post-reactive complex in the gas-phase reaction of RhCl2I with HI to give RhClI2 and HCl, triplet
functional: PW6B95-D3(BJ)//ωB97X-D3(BJ)
remark: not checked against measurements
relative enthalpy at 298 K (vs. separated reactants): -78.4 kJ/mol

MgO (space group Fm-3m), Rh on Mg's site, charge 0, spin 1/2, about D4h symmetry, nucleus: Mg with 6 O at 1.98 to 2.12 Å, 4.26 Å from the atom with the most spin, mean of 2 alike
functional: PBEsol on HSE06 geometries
magnesium-25 quadrupole coupling constant eQV_zz/h: -6.12 MHz
integrated spin magnetization in the atom's Voronoi volume: 0.010 electrons

CH3N(CH)CHCH adsorbed on Co/Si-terminated CoSi2(110)
functional: rev-vdW-DF2
shortest C–Si bond length between adsorbate and surface: 1.88 Å
shortest C–Co bond length between adsorbate and surface: 2.07 Å
r(C–C) within the adsorbate: 1.41 Å
maximum C-N bond length within the adsorbate: 1.47 Å

hafnium zirconate (space group Pc, No. 7), Al-W pair (Al_{Hf}–W_{Hf}), an ordered alloy, in its lowest form at each charge
functional: HSE06
remark: the supercell may bias an open shell's anisotropy; not checked against measurements
strain derivative of the formation energy in charge state 0 under tensile biaxial strain in the (001) plane: 105 meV/%
dE_f/dε (uniaxial stress ∥ [100], tensile ε > 0, q = 0): -5 meV/%

monoclinic HfO2(-111) with hydroxyl coverages of 2.3 OH/nm² (terminal) and 2.3 OH/nm² (bridging), reaction O-H* + ZrCp(NMe2)3 → O-Zr(C5H5)(NMe2)2* + HNMe2 (first ligand exchange), 1.31 nm² cell
functional: HSE06-D3(BJ)//r2SCAN+rVV10
remark: not checked against measurements
adsorption energy prior to reaction, negative for binding: -1.62 eV
reaction energy from separated reactants to separated products: -1.15 eV
ΔE_rxn from the separated reactants to the separated products, at the most favourable site found: -3.43 eV
energy of reaction from isolated reactants to adsorbed products, before any product desorbs: -1.95 eV
desorption energy E_des (gaseous product): 0.80 eV

Al(CH3)3(ads) → Al(CH3)2(ads) + CH3(ads) on Br-covered Mo(321), initial Br coverage 6.3 atoms nm⁻², 1.11 nm² cell
functional: optB88-vdW//rev-vdW-DF2
remark: the same calculation in rev-vdW-DF2 missed its lab check on clean surfaces' barriers
apparent activation energy relative to the gas-phase reactant: -0.37 eV

transition state for the gas-phase protolysis reaction Hf(CH3O)2(NH2)2 + NH3 → Hf(CH3O)(NH2)3 + CH3OH, singlet path
functional: ωB97X-D3(BJ)
length of the developing hydrogen–oxygen bond: 1.15 Å
Mayer bond index for the forming H-O bond: 0.54

gaseous OsOCl3, name: trichlorooxoosmium
functional: binary-encounter-Bethe (BEB) theory on G0W0 levels//ωB97X-D3(BJ)
remark: not checked against measurements
total EI cross section (70 eV): 16.7 Å²
total EI cross section (100 eV): 16.2 Å²
total EI cross section (200 eV): 12.9 Å²
total EI cross section (500 eV): 7.59 Å²
total EI cross section (1000 eV): 4.61 Å²

bare Au(111) surface, band of the antisymmetric Si-C stretch of CH3 bonded to Si (mixed with the rock of CH3 bonded to Si; one mode per cell) at the reacting site after the step SiMe3(NMe2) → SiMe3* + NMe2*, 1.2 nm² cell
functional: r2SCAN+rVV10
remark: such values missed their lab check in r2SCAN+rVV10; the real surface's full reconstruction is left out; the product may have lower forms
vibrational frequency in the harmonic approximation: 675 cm-1
harmonic wavenumber ν̃ of the deuterated analogue (D instead of H): 532 cm-1

4H-SiC(000-1):H surface, reaction Cl(g) + H* → HCl(g) (abstraction by a radical) at a surface C atom, 0.98 nm² cell
functional: rev-vdW-DF2//r2SCAN+rVV10
remark: not checked against measurements; a state is metallic, and so sensitive to the k-mesh; the surface has already gained unpaired spins
adsorption energy prior to reaction (negative values indicate binding): -1.27 eV

hydroxylated (0001) surface of wurtzite ZnO, with bridging OH at 5.6 nm⁻², etch step *Zn + *OH + HF(g) + HF(g) → *Zn-F + HF(g) + H2O(g) (HF turning OH into H2O, with a second HF as the proton's relay), 1.08 nm² cell
functional: HSE06-D3(BJ)//r2SCAN+rVV10
remark: the polar slab has an unscreened field; the saddle covers only a later part of the step
computed electronic band gap of the thin slab in the transition structure, with surface states included: 2.89 eV

Cu-substituted ZnSe (F-43m, Zn-site dopant fraction 6.25%, dopant concentration 1.4×10²¹ cm⁻³), periodic array of neutral dopants, at the undoped r2SCAN lattice, no spin-orbit coupling
functional: r²SCAN
remark: not checked against measurements; the band is ill-defined at some k-points
unfolded spectral weight at the Fermi wave vector kF: 56 %
Cu character of the band at the Fermi surface: 33 %
wavefunction weight of the undoped band on the replaced atom at kF: 1.4 %

amorphous InGaZnO4, O atom (bonded to 2 In, 1 Ga and 1 Zn; 2.57 Å from the defect) at an O vacancy (charge +2; the missing O was bonded to 3 In; nearest metals In at 2.1 Å, In at 2.2 Å, In at 2.4 Å, Ga at 3.2 Å and In at 3.3 Å)
functional: LAK on r2SCAN geometries
remark: such values missed their lab check; a learned potential made the glass
electric quadrupole coupling constant C_Q of the O-17 nucleus: -3.39 MHz

amorphous gallium zinc oxide with an atomic Ga:Zn ratio of 2:1, Zn atom (bonded to 4 O; 3.29 Å from the defect) at interstitial H (charge -1; as a hydroxyl; nearest metals Zn at 2.2 Å, Zn at 2.5 Å, Ga at 2.5 Å, Ga at 2.7 Å and Ga at 2.7 Å)
functional: r²SCAN
remark: such values missed their lab check; a learned potential made the glass; the structure isn't a minimum in HSE06; metals trap two of the electrons; includes a lasting rearrangement of the glass
nuclear quadrupole coupling constant C_Q of ⁶⁷Zn: 20.3 MHz
quadrupolar asymmetry parameter ηQ: 0.56

amorphous indium gallium oxide with an atomic In:Ga ratio of 1:5, O atom (neighbours Ga at 1.87 Å (which has 5 O), Ga at 1.88 Å (4 O), Ga at 1.96 Å (4 O); 2.87 Å from the defect) at an O vacancy (charge +2; the missing O was bonded to 2 In and 2 Ga; nearest metals Ga at 2.0 Å, In at 2.4 Å, In at 3.0 Å, Ga at 3.1 Å and In at 3.3 Å), 1 eV broadening, energy scale calibrated to ZnO's measured peak
functional: LAK with a full core hole on r2SCAN geometries
remark: such values missed their lab check; a learned potential made the glass; includes a lasting rearrangement of the glass
X-ray absorption onset E_onset at the O K edge (0.25 Mb criterion): 532.23 eV
O K-edge absorption centroid position in the 528–548 eV window: 538.73 eV
1st peak energy in O K-XANES (of 4 peaks): 534.0 eV
position of the 2nd of 4 oxygen K-edge absorption peaks: 536.7 eV
O K-edge XANES peak position (peak 3 of 4): 538.2 eV
O K-edge XANES peak energy (peak 4 of 4): 541.6 eV

In-Ga-Zn oxide (amorphous, 4:2:3 metal atomic ratio), O atom (bonded to 2 In and 2 Ga; 3.20 Å from the defect) at an O vacancy with one H 3.4 Å away (charge -1; as H on metal; the missing O was bonded to 1 In, 1 Ga and 2 Zn; the metals nearest to the vacant site are In at 1.4 Å, In at 2.1 Å, In at 2.1 Å, Zn at 3.0 Å and Ga at 3.4 Å)
functional: HSE06 on r2SCAN geometries
remark: such values missed their lab check; a learned potential made the glass; metals trap two of the electrons, and in HSE06 such forms are almost never as stable as charge +1
electric quadrupole coupling constant C_Q of the O-17 nucleus: 2.37 MHz